Calculated properties

[PBEsol] TaSi2 (P6422, #181), lattice parameters set to CrSi2 values: average nearest-neighbour interatomic distance = 2.448 angstrom, average Ta-site bond length (10 nearest neighbors) = 2.504 angstrom